DFT results

Within r²SCAN+rVV10, the band of the Si-O stretch of O bonded to Si and Zr (mixed with the Zr-O stretch of O bonded to Si and Zr; one mode per cell) at the reacting site after the step O-SiMe3* + ZrCl4 → O-ZrCl3* + SiMe3Cl (earlier: SiMe3(NMe2) binds at O-H and loses NMe2 as HNMe2) on α-cristobalite SiO2(101) with 4.9 single silanols per nm² (1.6 nm² cell) (remark: not checked against measurements; the product may have lower forms) is found to have an out-of-plane IR intensity per cell of 450 km/mol.